| Formula | Symmetry | Method | Result |
|---|---|---|---|
| AlCoHf | P6̄2m, #189 | r2SCAN | magnetization 0.074 T; spin polarization of the density of states at the Fermi level 0.0 % |
| K3Ce3NpS8 | R-3m | HSE06 | computed minimum direct band gap 2.44 eV |
| YIr4Sn6 | I-42m | r2SCAN | yttrium 4d density of states at the Fermi energy per eV per yttrium atom 0.63; iridium 5d density of states at the Fermi energy per eV per iridium atom 0.31; tin 5s density of states at the Fermi energy per eV per tin atom 0.030; tin 5p density of states at the Fermi energy per eV per tin atom 0.21 |
| RbCrP2O7 | P21/c | r2SCAN+U shifted to the HSE06 gap | RI at 589 nm (35° from the c axis) 1.66; principal refractive index at 589 nm (51° from a) 1.67; refractive index for 589 nm light polarised parallel to the b-axis 1.68 |
| Au₃AgSr₂ | Cm, #8 | r2SCAN | ε″ (interband, 0.5 eV) 57; ε″ (interband, 0.75 eV) 28; ε″ (interband, 1 eV) 15; ε″ (interband, 1.25 eV) 10; ε″ (interband, 1.5 eV) 12; ε″ (interband, 2 eV) 15 |
| CuCaKCl₄ | P2₁/m, #11 | r2SCAN+rVV10 | formation energy per atom -2.02 eV/atom |
| HgCs₂BrCl₃ | Immm, #71 | r2SCAN+rVV10 | cell volume per atom 35.5 Å³/atom |
| theta-Al₄₅Cr₇ | - | r2SCAN | formation energy per atom -0.09 eV/atom |